Q: What does r²SCAN give for orthorhombic Y$_4$FeGe$_8$ [Pmm2]?
A: The magnetic moment is 0.00 μB/atom.

Q: What does r²SCAN give for orthorhombic Ni$_2$Pt$_5$Zn [Pbam]?
A: The magnetic moment is 0.34 μB/atom.